Simulation summary

harmonic transition-state theory on RPBE//rev-vdW-DF2 predicts that the reaction SiCl3* → SiCl2* + Cl* on Rh(211) (remark: no saddle was found on the path) has a log10 k_fwd (s⁻¹) at 200 °C of 13.0, a log10 k_fwd (s⁻¹) at 300 °C of 13.1, a log10 k_fwd (s⁻¹) at 400 °C of 13.1 and a log₁₀(k_−1/s⁻¹), reverse step, per site with θ = 1 for each reacting adsorbate, T = 300 °C of 2.1.
harmonic transition-state theory on rev-vdW-DF2 predicts that the formation of AlF* and CH3CH(CH2)CH3* from Al(CH3CH(CH2)CH3)F* on the RuAl(100) surface terminated by aluminum (remark: this method missed its lab check on barriers) has a log10 k_fwd (s⁻¹) at 200 °C of 5.0, a log10 k_fwd (s⁻¹) at 300 °C of 6.4, a log10 k_fwd (s⁻¹) at 400 °C of 7.3 and a log₁₀(k_−1/s⁻¹), reverse step, per site with θ = 1 for each reacting adsorbate, T = 300 °C of 8.4.
harmonic transition-state theory on rev-vdW-DF2 predicts that scission of surface-bound CCHCHCHC into surface-bound CHCHCHC and a carbon adatom on the Si termination of Mo3Si(110) (remark: this method missed its lab check on barriers; the barrier may be too low, as DFT didn't follow the whole path) has a log10 k_fwd (s⁻¹) at 200 °C of -2.7, a log10 k_fwd (s⁻¹) at 300 °C of 0.1, a log10 k_fwd (s⁻¹) at 400 °C of 2.0 and a log₁₀(k_−1/s⁻¹), reverse step, per site with θ = 1 for each reacting adsorbate, T = 300 °C of 6.1.
harmonic transition-state theory on rev-vdW-DF2 gives the reaction Ru(tmm)(CO)2* → Ru(tmm)(CO)* + CO* on Ru(10-11) (tmm: trimethylenemethane) (remark: this method missed its lab check on barriers) a log10 k_fwd (s⁻¹) at 200 °C of 10.0, a log10 k_fwd (s⁻¹) at 300 °C of 10.7, a log10 k_fwd (s⁻¹) at 400 °C of 11.2 and a log₁₀(k_−1/s⁻¹), reverse step, per site with θ = 1 for each reacting adsorbate, T = 300 °C of 6.7.
harmonic transition-state theory on r²SCAN+rVV10//rev-vdW-DF2 predicts that the reaction Al(CH3)I2* → Al(CH3)I* + I* on Al/Sc-terminated Al3Sc(111) (remark: the same calculation in rev-vdW-DF2 missed its lab check on barriers) has a log10 k_fwd (s⁻¹) at 200 °C of 12.1, a log10 k_fwd (s⁻¹) at 300 °C of 12.2, a log10 k_fwd (s⁻¹) at 400 °C of 12.3, a log₁₀(k_−1/s⁻¹), reverse step, per site with θ = 1 for each reacting adsorbate, T = 300 °C of 10.4 and a log10 of the probability of reaction per surface impingement from the gas at 300 °C of 0.0.
harmonic transition-state theory on optB88-vdW//rev-vdW-DF2 gives the reaction Mo(cyclo[CCHCHCHCHCH])(C6H6)* → Mo(C6H6)* + cyclo[CCHCHCHCHCH]* on Mo(321) (remark: the same calculation in rev-vdW-DF2 missed its lab check on barriers; the barrier may be too low, as DFT didn't follow the whole path; the barrier may be far too high, as the path may not begin at the reactant's lowest pose) a log10 k_fwd (s⁻¹) at 200 °C of 6.5, a log10 k_fwd (s⁻¹) at 300 °C of 7.7, a log10 k_fwd (s⁻¹) at 400 °C of 8.5 and a log₁₀(k_−1/s⁻¹), reverse step, per site with θ = 1 for each reacting adsorbate, T = 300 °C of 6.4.
harmonic transition-state theory on optB88-vdW//rev-vdW-DF2 gives splitting of chemisorbed N(CH3)2 into adsorbed CH3NCH2 and a hydrogen adatom on Si-terminated CoSi2(111) (remark: the same calculation in rev-vdW-DF2 missed its lab check on barriers) a log10 k_fwd (s⁻¹) at 200 °C of 2.7, a log10 k_fwd (s⁻¹) at 300 °C of 4.6, a log10 k_fwd (s⁻¹) at 400 °C of 6.0 and a log₁₀(k_−1/s⁻¹), reverse step, per site with θ = 1 for each reacting adsorbate, T = 300 °C of 6.6.
harmonic transition-state theory on optB88-vdW//rev-vdW-DF2 gives the transfer of one CH3CH(CH3)O ligand from adsorbed Ti(CH3CH(CH3)O)(NH) onto the N/Ti-terminated TiN(100) surface to leave adsorbed Ti(NH) (remark: the same calculation in rev-vdW-DF2 missed its lab check on barriers) a log10 k_fwd (s⁻¹) at 200 °C of -10.3, a log10 k_fwd (s⁻¹) at 300 °C of -6.3, a log10 k_fwd (s⁻¹) at 400 °C of -3.5 and a log₁₀(k_−1/s⁻¹), reverse step, per site with θ = 1 for each reacting adsorbate, T = 300 °C of 6.8.
harmonic transition-state theory on optB88-vdW//rev-vdW-DF2 gives the reaction of adsorbed NH3 with adsorbed F to form adsorbed NH2 and adsorbed HF on the Si-terminated (111) surface of TiSi2 in the C54 structure (remark: the same calculation in rev-vdW-DF2 missed its lab check on barriers) a log10 of the site-normalized forward rate constant in s⁻¹ at unit coverages, 200 °C of 3.1, a log10 of the site-normalized forward rate constant in s⁻¹ at unit coverages, 300 °C of 4.8, a log10 of the site-normalized forward rate constant in s⁻¹ at unit coverages, 400 °C of 5.9 and a log₁₀(k_−1/s⁻¹), reverse step, per site with θ = 1 for each reacting adsorbate, T = 300 °C of 11.0.
harmonic transition-state theory on rev-vdW-DF2 predicts that the reaction MoH2* + H* → MoH* + H2* on Mo/N-terminated β-Mo2N(001) (remark: this method missed its lab check on barriers) has a log10 of the site-normalized forward rate constant in s⁻¹ at unit coverages, 200 °C of 3.1, a log10 of the site-normalized forward rate constant in s⁻¹ at unit coverages, 300 °C of 5.0, a log10 of the site-normalized forward rate constant in s⁻¹ at unit coverages, 400 °C of 6.2 and a log₁₀(k_−1/s⁻¹), reverse step, per site with θ = 1 for each reacting adsorbate, T = 300 °C of 12.8.
harmonic transition-state theory on rev-vdW-DF2 predicts that CHCHCCCHCHCC* → CCCHCHCC* + C2H2* on Al/Ir-terminated IrAl(110) (remark: this method missed its lab check on barriers) has a log10 k_fwd (s⁻¹) at 200 °C of -1.7, a log10 k_fwd (s⁻¹) at 300 °C of 0.9, a log10 k_fwd (s⁻¹) at 400 °C of 2.8 and a log₁₀(k_−1/s⁻¹), reverse step, per site with θ = 1 for each reacting adsorbate, T = 300 °C of 0.9.
harmonic transition-state theory on rev-vdW-DF2 gives the reaction OH* → H* + O* on Sc/Si-terminated ScSi(010) (axes c < a < b) (remark: this method missed its lab check on barriers; the program warned about an electronic state) a log10 k_fwd (s⁻¹) at 200 °C of 2.0, a log10 k_fwd (s⁻¹) at 300 °C of 3.9, a log10 k_fwd (s⁻¹) at 400 °C of 5.3 and a log₁₀(k_−1/s⁻¹), reverse step, per site with θ = 1 for each reacting adsorbate, T = 300 °C of 1.8.
harmonic transition-state theory on r²SCAN+rVV10//rev-vdW-DF2 predicts that CH3NHCH(ads) → CH3NHC(ads) + H(ads) on the W(110) surface (remark: the same calculation in rev-vdW-DF2 missed its lab check on barriers) has a log10 k_fwd (s⁻¹) at 200 °C of 11.2, a log10 k_fwd (s⁻¹) at 300 °C of 11.6, a log10 k_fwd (s⁻¹) at 400 °C of 11.8 and a log₁₀(k_−1/s⁻¹), reverse step, per site with θ = 1 for each reacting adsorbate, T = 300 °C of 4.3.
harmonic transition-state theory on rev-vdW-DF2 predicts that CH3CH(C)NC(CH3)N* → CH3C(N)N* + CH3CHC* on Co(0001) (remark: this method missed its lab check on barriers) has a log10 k_fwd (s⁻¹) at 200 °C of 6.0, a log10 k_fwd (s⁻¹) at 300 °C of 7.3, a log10 k_fwd (s⁻¹) at 400 °C of 8.2 and a log₁₀(k_−1/s⁻¹), reverse step, per site with θ = 1 for each reacting adsorbate, T = 300 °C of 4.5.
harmonic transition-state theory on optB88-vdW//rev-vdW-DF2 predicts that CH2CHCH2* dissociation to CH2CHCH* and H* on the Co/Si-terminated CoSi(100) surface with 13.7 preadsorbed Si atoms per nm² (in-plane cell area 1.17 nm²) (remark: the same calculation in rev-vdW-DF2 missed its lab check on clean surfaces' barriers; the surface itself rearranges; the layer rearranges into a higher form than its reference, and a lower one may exist; the barrier may be far too high, as the path may not begin at the reactant's lowest pose) has a log10 k_fwd (s⁻¹) at 200 °C of -4.5, a log10 k_fwd (s⁻¹) at 300 °C of -1.2 and a log10 k_fwd (s⁻¹) at 400 °C of 1.1.
harmonic transition-state theory on RPBE//rev-vdW-DF2 predicts that the dissociation of SiH3OC(CH3)(CHC(CH3)(O))* into acac* and SiH3* on Si-terminated IrSi(011) (b < a < c setting) (acac: acetylacetonate) (remark: a lower, chelated state may have been missed; the path may rise further; it probably has a faster way to split; only an estimate, as no saddle converged; further bonds break past the saddle) has a log10 k_fwd (s⁻¹) at 200 °C of 4.4, a log10 k_fwd (s⁻¹) at 300 °C of 6.0 and a log10 k_fwd (s⁻¹) at 400 °C of 7.2.
harmonic transition-state theory on RPBE//rev-vdW-DF2 predicts that cleavage of hydrogen from surface-bound SiHCl2, with SiCl2 and H both staying adsorbed, on tetragonal MoSi2(112) terminated by silicon has a log10 k_fwd (s⁻¹) at 200 °C of 5.6, a log10 k_fwd (s⁻¹) at 300 °C of 6.7, a log10 k_fwd (s⁻¹) at 400 °C of 7.5 and a log₁₀(k_−1/s⁻¹), reverse step, per site with θ = 1 for each reacting adsorbate, T = 300 °C of 6.3.
harmonic transition-state theory on r²SCAN+rVV10//rev-vdW-DF2 gives the dissociation of adsorbed Al(C2H5)3 into adsorbed Al(C2H5)2 and C2H5 on Al-terminated θ-CuAl2(001) with 4.1 preadsorbed C2H5 per nm² (in-plane cell area 1.46 nm²) (remark: the same calculation in rev-vdW-DF2 missed its lab check on clean surfaces' barriers; the surface itself rearranges; the layer rearranges into a higher form than its reference, and a lower one may exist; getting through the layer probably has a higher barrier; may be too fast, as any rise to the separated fragments isn't counted) a log10 k_fwd (s⁻¹) at 200 °C of 7.0, a log10 k_fwd (s⁻¹) at 300 °C of 7.6 and a log10 k_fwd (s⁻¹) at 400 °C of 8.1.
harmonic transition-state theory on optB88-vdW//rev-vdW-DF2 predicts that NCCHO(ads) → CHCN(ads) + O(ads) on the Cu(111) surface (remark: the same calculation in rev-vdW-DF2 missed its lab check on barriers) has a log10 k_fwd (s⁻¹) at 200 °C of 0.1, a log10 k_fwd (s⁻¹) at 300 °C of 2.2, a log10 k_fwd (s⁻¹) at 400 °C of 3.7, a log₁₀(k_−1/s⁻¹), reverse step, per site with θ = 1 for each reacting adsorbate, T = 300 °C of 3.5 and a log10 of the probability of reaction per surface impingement from the gas at 300 °C of -9.1.
harmonic transition-state theory on r²SCAN+rVV10//rev-vdW-DF2 predicts that CHNH2* → CHNH* + H* on Si/Ti-terminated Ti5Si3(0001) (remark: the same calculation in rev-vdW-DF2 missed its lab check on barriers; run without spin, with rev-vdW-DF2's change with spin added; the program warned about an electronic state) has a log10 k_fwd (s⁻¹) at 200 °C of 1.3, a log10 k_fwd (s⁻¹) at 300 °C of 3.4, a log10 k_fwd (s⁻¹) at 400 °C of 4.8 and a log₁₀(k_−1/s⁻¹), reverse step, per site with θ = 1 for each reacting adsorbate, T = 300 °C of -13.1.
harmonic transition-state theory on r²SCAN+rVV10//rev-vdW-DF2 predicts that the reaction Al(N(CH3)2)I2* → AlI2* + N(CH3)2* on Al-terminated γ-TiAl(110) (remark: the same calculation in rev-vdW-DF2 missed its lab check on barriers; the slab's lower magnetic state isn't used) has a log10 k_fwd (s⁻¹) at 200 °C of 4.5, a log10 k_fwd (s⁻¹) at 300 °C of 6.1, a log10 k_fwd (s⁻¹) at 400 °C of 7.2, a log₁₀(k_−1/s⁻¹), reverse step, per site with θ = 1 for each reacting adsorbate, T = 300 °C of 8.0 and a log10 of the probability of reaction per surface impingement from the gas at 300 °C of 0.0.
harmonic transition-state theory on RPBE//rev-vdW-DF2 gives the reaction Ir(MeCp)(cod)* + O* → Ir(MeCp)* + cyclo[CH(O)CH2CH2CHCHCH2CH2CH]* on Ir(111) (cod: 1,5-cyclooctadiene) (remark: the path may rise further; only an estimate, as no saddle converged) a log10 of the site-normalized forward rate constant in s⁻¹ at unit coverages, 200 °C of -8.5, a log10 of the site-normalized forward rate constant in s⁻¹ at unit coverages, 300 °C of -4.7, a log10 of the site-normalized forward rate constant in s⁻¹ at unit coverages, 400 °C of -1.9 and a log₁₀(k_−1/s⁻¹), reverse step, per site with θ = 1 for each reacting adsorbate, T = 300 °C of -12.4.
harmonic transition-state theory on r²SCAN+rVV10//rev-vdW-DF2 predicts that HI* → H* + I* on Ni/Si-terminated NiSi(111) (remark: the same calculation in rev-vdW-DF2 missed its lab check on barriers; the saddle is mainly another motion than the bond's breaking) has a log10 k_fwd (s⁻¹) at 200 °C of 12.5, a log10 k_fwd (s⁻¹) at 300 °C of 12.5, a log10 k_fwd (s⁻¹) at 400 °C of 12.6, a log₁₀(k_−1/s⁻¹), reverse step, per site with θ = 1 for each reacting adsorbate, T = 300 °C of -5.2 and a log10 of the probability of reaction per surface impingement from the gas at 300 °C of 0.0.
harmonic transition-state theory on rev-vdW-DF2 predicts that CH2OH* → CH2* + OH* on Pt(111) (remark: this method missed its lab check on barriers) has a log10 k_fwd (s⁻¹) at 200 °C of -0.5, a log10 k_fwd (s⁻¹) at 300 °C of 2.0, a log10 k_fwd (s⁻¹) at 400 °C of 3.7 and a log₁₀(k_−1/s⁻¹), reverse step, per site with θ = 1 for each reacting adsorbate, T = 300 °C of 7.5.